Computed values

Compound  Symmetry  Case  Theory  Computed band gap [eV]
Li$_2$PbGeS$_3$Se  No. 8  Cm chemical order, 50% hetero-pairs  N12-SX  2.89
ordered Ga$_{0.25}$Al$_{0.75}$P$_{0.5}$As$_{0.5}$  No. 38  biaxially strained by -0.8% in the (010) plane  DFT (PBEsol)  1.07
Ba2ZrO2Se2  I4/mmm  on the lattice of Sr2ZrO2Se2  DFT (PBEsol)  1.28
MgLi$_2$SnS$_4$  No. 121  -  HSE06 hybrid DFT  3.39